With PBEsol ΔSCF on r²SCAN+rVV10 geometries, we obtain for a surface Ta atom (bonded to 5 N, and to F of the adsorbate; 0.5 Å below the adsorbate-free surface's top heavy atom) beside reacted CF3 (split into CF2 (on Ta) and F (on Ta)) on clean c-TaN(100) with a distorted structure (θ = 0.65 nm⁻²) (remark: its lab check passed, but had no case like this; the thin slab distorts; the surface is metastable, as it has a lower form; the slab is probably too thin, so it may be 0.4 eV off; other products may be lower) a Ta 4f7/2 binding energy shift relative to the substrate peak of 0.22 eV.